[r²SCAN with HSE06 band edges] rhombohedral ordered Mg0.5Cd0.5O (space group R3m, No. 160), oxygen self-interstitial (O_i), in the growth that favours it most (remark: further charges may be stable): E_form at the VBM (q = 0) = 2.04 eV, E_form at the VBM (q = -1) = 4.73 eV, E_form at the VBM (q = -2) = 7.32 eV